DFT results

Cd2OSe (space group I-42d, tetragonal), (110)-oriented surface, terminated by Cd over OSe, from the bulk band edges
functional: r2SCAN
ionisation energy: 5.8 eV

K4Ti3S14 (space group C2/c), (11-1) surface, ending in K over S, from the bulk band edges
functional: HSE06
ionisation energy: 4.3 eV

Cd2SeS (space group I-42d), (110) surface, ending in Cd2SeS over Cd2SeS, from the bulk band edges
functional: r²SCAN+rVV10
ionisation energy: 6.1 eV

Wadsley–Roth VNb9O25, (100)-oriented surface, terminated by O over Nb (out of NbO), O (out of NbO2), a half-occupied layer of O, NbO (out of NbO2), O (out of NbO) and O, from the bulk band edges
functional: r2SCAN
ionisation energy: 6.4 eV

stannite Ag2CdGeSe4 (space group I-42m), (103) surface, ending in Ag over Se, from the bulk band edges
functional: r²SCAN+rVV10
ionisation energy: 5.4 eV

Ge4SiS6 (space group Cc, monoclinic), (100)-oriented surface, terminated by GeS over S, from the bulk band edges
functional: r²SCAN+rVV10
ionisation energy: 5.6 eV

BaAuSbTe3 (space group P21/m), (001) surface, ending in Te over Sb, Te and Ba, from the bulk band edges
functional: HSE06
ionisation energy: 5.1 eV

1T-platinum disulfide (space group P-3m1, trigonal), (0001)-oriented surface, terminated by S over Pt, from the bulk band edges
functional: r²SCAN+rVV10
ionisation energy: 5.8 eV

Sc2Ba2O5 (space group Pbam, orthorhombic), (010)-oriented surface, terminated by O over BaSc, from the bulk band edges
functional: r2SCAN
ionisation energy: 3.9 eV

SnGa4Ba4Se12 (space group P-421c, tetragonal), (110)-oriented surface, terminated by Se over Ga, Se and Se, from the bulk band edges
functional: HSE06
ionisation energy: 6.0 eV

Al4SiO8 (space group C2/m, monoclinic), (20-1)-oriented surface, terminated by O over Al, from the bulk band edges
functional: HSE06
ionisation energy: 10.4 eV

Ni3Ta2S8 (space group Pbam, orthorhombic), (010)-oriented surface, terminated by S over Ni and S, from the bulk band edges
functional: r2SCAN
ionisation energy: 5.9 eV